- CoAgCu (P3m1): PBEsol (remark: not the ground state) total magnetic moment per atom 0.53 μB per atom
- perovskite barium hafnium sulfide: PBEsol average electron effective mass 0.27 m₀
- rhombohedral dibarium nitride (R-3m, no. 166), (11-20)-oriented surface, 6.0 Å film: PBEsol surface energy 0.64 J/m^2
- orthorhombic Hg5Se2Te3 (Imm2, no. 44), (100)-oriented surface, 4.6 Å film: revPBE+D3 E_vac − E_CBM 3.43 eV
- InGaAlN3 (Cm): PBEsol polycrystalline shear modulus in the Voigt-Reuss-Hill approximation 88.19 GPa, Young's modulus (Voigt–Reuss–Hill average) 226.2 GPa, VRH Poisson's ratio 0.282, empirically estimated Vickers hardness 13.32 GPa, longitudinal wave speed c_L in a polycrystal 7.124 km/s
- rhombohedral Fe4Te3S5 (R3, no. 146): PET-OMat-S (machine-learned potential) formation energy from the elements -0.28 eV atom⁻¹
- monoclinic Na3LiNb4O12 (C2, no. 5): r²SCAN mean Li–neighbor distance (4 nearest neighbors) 2.005 angstrom, mean Na–neighbor distance (4 nearest neighbors) 2.325 angstrom
- rhombohedral Ga2SeS (R3m, no. 160), free-standing 2D crystal, 2 layers: PBE+D3(BJ) (remark: doubtful) E_vac − E_CBM 3.73 eV
- rhombohedral ScSbSeTe2 (R3m, no. 160), free-standing 2D crystal, 1 layer: PBE+D3(BJ) cleaving energy 0.60 J/m^2
- monoclinic In4AlN2Sb3 (Cm, no. 8), Te-for-Sb substitution (Te_{Sb}) (next to 4 In), 1 in 9: r²SCAN (remark: doubtful: it includes the strain energy of another functional's geometry) substitution energy -0.68 eV
- trigonal Al4N3P (P3m1, no. 156), (11-20)-oriented surface, 6.5 Å film: PBEsol surface energy 1.08 J/m^2
- orthorhombic TiMo2 (Fmmm, no. 69): revPBE density of states within about 0.4 eV of the Fermi energy 0.967 states/eV per atom